DFT results

We ran RPBE on rescaled rev-vdW-DF2 geometries on subsurface interstitial O under the Si-terminated ZrSi2(021) surface (axes c < a < b, 1.6 O atoms/nm², most stable site 2.58 to 5.16 Å deep) (remark: the same calculation in rev-vdW-DF2 missed its lab check on pure metals) and found that its O absorption energy relative to H2O(g) − H2(g) (negative if exothermic) is 1.25 eV and its ΔE vs. O(ads) is 2.33 eV.